First-principles data

r²SCAN gives W2Cr3Fe [Amm2] a magnetic moment of 0.4 μ_B/atom.